crystal, system, theory, remark, result
Sr-doped polar orthorhombic ZrO2 (Pca2₁) with Sr on 3.12% of cation sites and charge-compensating vacancies on 1.56% of O sites, "(111) film, ε_xx = ε_yy = -2%, single SQS cell (Zr31SrO63)", LDA, not checked against measurements, "one third of the trace of the static dielectric tensor at fixed strain 24.1; ε_⊥ (static, normal to the film plane, fixed strain) 25.4; mean optical dielectric constant 5.44; clamped static relative permittivity along a (long axis) 20.4; ε_22^S (static) 24.6; ε_33^S (static, polar axis c) 27.4"
BSG oxide with a 4:15 B-to-Si atomic ratio (simulation cell Si30B8O72), "one Ar atom, guest stationary in the most stable position of one cell, its centre 3.3 Å from the nearest atom of the empty glass, nearest guest–host pair Ar–B at 3.33 Å", r²SCAN+rVV10, the glass is a bond-switching model, harmonic vibrational frequency of the guest's highest mode with the glass atoms frozen 60 1/cm; 2nd highest harmonic frequency from the guest-only partial Hessian 40 1/cm; 3rd highest harmonic frequency of the guest (host atoms fixed) 30 1/cm